First-principles data

K1 Nd1 O2 in R-3m, rhombohedral; DFT-PBEsol; heat of formation: -2.7 eV per atom
Ti7CoCu8 in Pmm2; r²SCAN-L (remark: doubtful: it includes the strain energy of another functional's geometry); heat of formation: -0.1 eV per atom
Au2 Mg1 Si1 Te4 in I-42m, tetragonal; PET-OMat-S+D3(BJ) (machine-learned potential); heat of formation: -0.1 eV per atom
ZrRh6Al in P4/mmm; MS2 (remark: doubtful: it includes the strain energy of another functional's geometry); heat of formation: -0.6 eV per atom
LiCu2TaSeS3 in C2; TM (remark: doubtful: it includes the strain energy of another functional's geometry); heat of formation: -0.7 eV per atom
K6GaBAs4 in C2; PET-MAD-S 1.6+D3(BJ) (machine-learned potential); heat of formation: -0.5 eV per atom
Ba2LuBiO6 in Fm-3m; SCAN; heat of formation: -2.7 eV per atom
Al4 Co1 Cu2 in Cmmm, orthorhombic; DFT-HSE06 (remark: doubtful: it includes the strain energy of another functional's geometry); heat of formation: -0.3 eV per atom